## cubic Cr2Rh (space group Fd-3m, #227), nickel at the chromium position (NiCr), 1 in 16
PET-OMat-S (machine-learned potential) results
substitution energy: 0.19 eV

## La3CuSiS7 (space group P63), O substituting for S (site 2 of 3), 1 in 14
SevenNet-l3i5 (machine-learned potential) results
substitution energy: -0.94 eV

## Sc5Si3 (space group P63/mcm), Fe substituting for Si, 1 in 12
PBEsol results
substitution energy: 2.47 eV

## MgZn3S4 (space group P-43m), Bi substituting for S, 1 in 16
LDA results
remark: doubtful: it includes the strain energy of another functional's geometry
substitution energy: 4.51 eV

## L12-ordered Fe3Pt, antimony at the platinum position (SbPt), 1 in 8
PET-OMat-S (machine-learned potential) results
substitution energy: 0.96 eV

## hexagonal CaRh6Ge3Sb (space group P-6m2, #187), tin at the germanium position (SnGe), 1 in 9
HSE06 results
substitution energy: 0.53 eV

## orthorhombic K4Cu2SbBi (space group Amm2, #38), selenium at the antimony position (SeSb), 1 in 4
r2SCAN results
remark: doubtful
substitution energy: -0.49 eV

## CsSbF4 (space group C2), Br substituting for F (1-fold site), 1 in 16
r2SCAN results
substitution energy: 2.45 eV

## B2 CoGa (space group Pm-3m), W substituting for Ga, 1 in 16
r2SCAN results
remark: doubtful: the cells may be in different spin or electronic states, so their differences needn't come from the stated change
substitution energy: 0.18 eV

## tetragonal Ca2Pt3PdZn4 (space group P-4m2, #115), lithium at the zinc position (LiZn) (site 2 of 3), 1 in 16
PBEsol results
substitution energy: 0.16 eV

## B11 TiAu (space group P4/nmm, #129), platinum at the titanium position (PtTi), 1 in 16
BEEF-vdW results
remark: doubtful: it includes the strain energy of another functional's geometry
substitution energy: 0.33 eV

## orthorhombic WP2 (space group Cmc21, #36), zinc at the tungsten position (ZnW), 1 in 12
r2SCAN+D3(BJ)+SOC results
remark: doubtful: it includes the strain energy of another functional's geometry
substitution energy: 2.88 eV

## monoclinic B4P2AsSb (space group Cm, #8), germanium at the arsenic position (GeAs), 1 in 4
PBEsol results
substitution energy: 0.83 eV

## tetragonal ZrInTe (space group P4/nmm, #129), iodine at the tellurium position (ITe), 1 in 8
PET-OMAD-S (machine-learned potential) results
substitution energy: 0.40 eV

## URu2Si2 (space group C2/m), Zr substituting for U, 1 in 6
MACE-MPA-0 (machine-learned potential) results
substitution energy: -0.50 eV

## rhombohedral In3GaAsSb3 (space group R3m, #160), silicon at the indium position (SiIn) (next to 3 As and 1 Sb), 1 in 12
r2SCAN results
substitution energy: 1.68 eV